First-principles data

Crystal	Symmetry	Functional	Result
Ir3Te8	R-3	r2SCAN+rVV10	reflectance (450 nm) 48 %; reflectance (550 nm) 46 %; reflectance (633 nm) 47 %; reflectance (650 nm) 47 %
LaGa	Pm-3m	r2SCAN	electrons per atom (filled shells, Ga 4p) 1.9; band centre from the Fermi level (filled shells, Ga 4p) -1.39 eV
Ba2LaTeO6	C2/m	r2SCAN	field gradient Vzz (Ba) -6.19 ×10²¹ V/m²; field gradient's asymmetry (Ba) 0.66; quadrupole coupling size (Ba) 35.3 MHz; highest NQR line (Ba) 18.9 MHz; field gradient Vzz (La) -3.63 ×10²¹ V/m²; field gradient's asymmetry (La) 0.67
IrAu3Zn4	P4/mmm	r2SCAN	absorption of a small sphere in water (400 to 700 nm) 20 μm²/μm³; absorption of a small sphere in water (700 to 1350 nm) 2.9 μm²/μm³
Ho5Au2Bi	I4/mcm	r2SCAN	interband ε2 (0.5 eV) 50; interband ε2 (0.75 eV) 42; interband ε2 (1 eV) 37; interband ε2 (1.25 eV) 28; interband ε2 (1.5 eV) 20; interband ε2 (2 eV) 13
Rb3La3ZrSe8	R-3m	r2SCAN+rVV10	energy above hull 31 meV/atom; cohesive energy 4.81 eV/atom; density 4.51 g/cm³
AuS	C2/m	r2SCAN+rVV10	formation energy -0.09 eV per atom
Cu9SbAs2S12	I-42m	r2SCAN	resistivity times mean free path along worst axis 431 ×10⁻¹⁶ Ω m²
Cr4InGeC2	P-6m2	r2SCAN	plasma frequency 3.24 eV; rms Fermi velocity 3.40 ×10⁵ m/s; resistivity times mean free path 17.6 ×10⁻¹⁶ Ω m²; lowest plasma frequency 1.58 eV; highest plasma frequency 3.80 eV; resistivity times mean free path along best axis 12.7 ×10⁻¹⁶ Ω m²
C16H18CdN12O2S2	P-1	r2SCAN+rVV10	mean Bader charge (Cd) 1.39 e; mean Bader charge (C) 0.59 e; mean Bader charge (O) -1.21 e; mean Bader charge (N) -1.17 e; mean Bader charge (H) 0.30 e; mean Bader charge (S) 0.13 e
YTi2Co9	R-3m	r2SCAN	net magnetic moment 0.94 μB per atom
Zr2Ta3Ir	P63/mmc	r2SCAN	interband ε2 (0.5 eV) 57; interband ε2 (0.75 eV) 46; interband ε2 (1 eV) 43; interband ε2 (1.25 eV) 40; interband ε2 (1.5 eV) 36; interband ε2 (2 eV) 29
Ca2Pt4Al3	Cmce	r2SCAN	interband ε2 (3 eV) 9.4; interband ε2 (5 eV) 5.5
Li4V2(HPO4)3(PO4)	P1	r2SCAN+U	electrons per atom (filled shells, O 2p) 5.0; band centre from the Fermi level (filled shells, O 2p) -5.78 eV
Ba3Al2Sb4	C2/m	r2SCAN+rVV10	interband ε2 (0.5 eV) 2.1; interband ε2 (0.75 eV) 1.5; interband ε2 (1 eV) 1.9; interband ε2 (1.25 eV) 4.0; interband ε2 (1.5 eV) 5.7; interband ε2 (2 eV) 9.1
NbWSeS3	Pm	r2SCAN+rVV10	unscreened plasma energy of free electrons 2.10 eV; least unscreened plasma energy over polarisations 0.39 eV; lowest plasmon 0.97 eV; interband onset 0.36 eV; width of clear window above plasmon 0.00 eV; sunlight absorbed by an opaque piece 68 %
PrScSi	I4/mmm	r2SCAN	states at the Fermi level 0.51 per eV per atom
CoSnF4	P-1	r2SCAN+U	largest spin moment within a sphere 2.64 μB
Mg7Ag2Au2	Imm2	r2SCAN	nearest neighbours (Mg–Au) 2.73 Å; nearest neighbours (Mg–Ag) 2.76 Å
LaNd3O6	R-3	r2SCAN	formation energy -3.60 eV per atom
YSc2IrO8	Cmmm	r2SCAN	mean Bader charge (Y) 2.27 e; mean Bader charge (Sc) 2.11 e; mean Bader charge (Ir) 2.47 e; mean Bader charge (O) -1.12 e
BaMgCo2F8	P-1	r2SCAN+U	mean spins with what they induce (Co) 3 μB
Na2Ta2SeS3	P3m1	r2SCAN	formation energy -1.30 eV per atom
SrHg2	Imma	r2SCAN	electrons per atom (filled shells, Hg 5d) 10; band centre from the Fermi level (filled shells, Hg 5d) -7.57 eV